We ran N12-SX on Cu3AuS2 [R32, rhombohedral] and found that its calculated band gap is 1.95 eV. When GeC [P63/mmc, hexagonal] is calculated with HSE, the calculated band gap is 1.03 eV. We ran TPSSh on CsHgSbCl6 [P312, trigonal] and found that its calculated band gap is 3.19 eV. We ran SCAN on WGe2 [P6222, hexagonal] and found that its calculated band gap is 0.00 eV. When Hf3Te2 [I4/mmm] is calculated with optB88-vdW, the calculated band gap is 0.00 eV. When SnZnSSe [P63mc, hexagonal] (lattice fixed to that of HgZnSSe) is calculated with SCAN, the calculated band gap is 0.34 eV. We ran rev-vdW-DF2 on PtTeSe4 [C2/m, monoclinic] and found that its calculated band gap is 0.00 eV. We ran HSE on Y6ScAlN8 [P2/m] and found that its calculated band gap is 1.15 eV. We ran r2SCAN+rVV10 on Pb4MnSe2Te3 [I4mm, tetragonal] (+2.4% biaxial strain parallel to (001)) (remark: not the ground state) and found that its calculated band gap is 0.60 eV. When VPd2Au [P4/mmm, tetragonal] is calculated with HISS, the calculated band gap is 0.00 eV. We ran v2-sregTM on Sr2Sc2O5 [P4/mmm, tetragonal] (-1.5% biaxial strain parallel to (100)) and found that its calculated band gap is 2.00 eV. When 1T-TaS2 [P-3m1, trigonal] is calculated with HSE06+D3(BJ), the calculated band gap is 0.00 eV.